ωB97M-V/SMD//B3LYP-D4 with 12 explicit outer waters predicts that [Ga(HP$_2$O$_7$)(OH)(H$_2$O)$_3$]− in water (octahedral, singlet, ligand bound by 2 phosphoryl O, protonated at phosphoryl O; ligand, in any protonation state: pyrophosphate) has a total intrinsic atomic orbital charge on the outer waters of -0.07 e.
ωB97M-V/SMD//B3LYP-D4 with 12 explicit outer waters gives the aqueous [Zr(HPO$_4$)(H$_2$PO$_4$)(OH)(H$_2$O)$_5$] complex (dodecahedral, singlet, ligand bound by 2 phosphoryl O, protonated at phosphoryl O ×3; ligand, in any protonation state: phosphate) a total intrinsic atomic orbital charge on the outer waters of 0.21 e.